We ran r2SCAN meta-GGA on YRu2P2 [I4/mmm] and found that its ρph(300 K) along the best-conducting direction (r2SCAN) is 12.97 μΩ·cm.

We ran r2SCAN+rVV10 on AlI3 [Imm2, orthorhombic] and found that its formation energy is -0.72 eV/atom. When AlI3 (P21/c) is measured, the formation enthalpy is -314.6 kJ/mol (298.15 K).

We ran r2SCAN meta-GGA on CaAu2BeGa [P4/nmm] and found that its total magnetic moment per atom is 0.00 μB per atom.

We ran r2SCAN+rVV10 on CdLi4P2 [R-3m, rhombohedral] and found that its theoretical density is 2.54 g/cm³, its energy above the convex hull of competing phases is 87 meV per atom and its atomization energy per atom is 2.73 eV/atom.